First-principles data

crystal  system  method  remark  result
Ge(100)-(2×1) with the dangling bond of every dimer atom saturated by one H  N atom (in C4H12NSi; bonded to 2 C and Si) of the adsorbed product of the step Ge-H* + SiH2(NEt2)2 → Ge-SiH2(NEt2)* + HNEt2, θ = 0.78 nm⁻²  r2SCAN+rVV10  the product may have lower forms  internuclear distance of the nitrogen-carbon bond 1.46 Å; internuclear distance of the nitrogen-silicon bond 1.71 Å; height along the surface normal, measured from the adsorbate-free slab's topmost heavy atom 3.2 Å
pristine tungsten (110) substrate  N atom (in C12H30MoN4; bonded to C and Mo, and to W of the surface; one of 2 alike) of reacted Mo(NtBu)2(NMe2)2 (split into C10H24MoN3 (on W) and C2H6N (on W)), θ = 0.67 nm⁻²  r2SCAN+rVV10  other products may be lower  internuclear distance of the nitrogen-carbon bond 1.48 Å; internuclear distance of the nitrogen-molybdenum bond 2.03 Å; N–W bond length to the surface 1.96 Å; height along the surface normal, measured from the adsorbate-free slab's topmost heavy atom 2.3 Å